non-crystalline HfO₂ carrying 6.7 OH per nm² of surface, intact adsorbed BH3, at a coverage of 0.84/nm² by r²SCAN on r²SCAN+rVV10 geometries (remark: one small patch, and a learned potential made the glass) → adsorbate-induced vacuum level shift relative to the adsorbate-free surface 0.18 eV
hydroxylated β-Ga₂O₃(010) surface with 5.8 terminal and 5.8 bridging OH groups per nm², adsorbed product of the step O-H* + Ti(OiPr)4 → O-Ti(OiPr)3* + iPrOH, at a coverage of 0.73/nm² by r²SCAN on r²SCAN+rVV10 geometries (remark: the product may have lower forms) → adsorbate-induced vacuum level shift relative to the adsorbate-free surface -0.73 eV
bare GaAs(110), adsorbed product of the step AlMe3 → AlMe2* + Me*, coverage 0.74 per nm² by r²SCAN on r²SCAN+rVV10 geometries (remark: the product may have lower forms) → adsorbate-induced vacuum level shift relative to the adsorbate-free surface -0.18 eV
Si₃N₄(0001) (β phase, NH₂: 6.0 nm⁻², NH: 6.0 nm⁻²), intact adsorbed EtCOOH, at a coverage of 0.67/nm² by r²SCAN on r²SCAN+rVV10 geometries → adsorbate-induced vacuum level shift relative to the adsorbate-free surface 0.40 eV
bare wurtzite ZnO(101̄0) surface, reacted NF3 (split into FN (on O) and 2 × F (on Zn)), at a coverage of 0.75/nm² by r²SCAN on r²SCAN+rVV10 geometries (remark: other products may be lower) → adsorbate-induced vacuum level shift relative to the adsorbate-free surface 0.68 eV
bare InP(110), adsorbed atomic O, coverage 0.68 per nm² by r²SCAN on r²SCAN+rVV10 geometries → adsorbate-induced vacuum level shift relative to the adsorbate-free surface 0.25 eV
α-cristobalite SiO₂(101) with OSiMe3 and OH coverages of 2.4 and 2.4 nm⁻², intact adsorbed Hf(MeCp)2Me(OMe), at a coverage of 0.61/nm² by r²SCAN on r²SCAN+rVV10 geometries (remark: one of several forms of this termination) → adsorbate-induced vacuum level shift relative to the adsorbate-free surface 0.17 eV
OH-terminated 4H-SiC(0001) (one OH per surface Si atom), adsorbed product of the step O-H* + Ti(NMe2)4 → O-Ti(NMe2)3* + HNMe2, at a coverage of 1.02/nm² by r²SCAN on r²SCAN+rVV10 geometries (remark: an idealized termination; the product may have lower forms) → adsorbate-induced vacuum level shift relative to the adsorbate-free surface -0.77 eV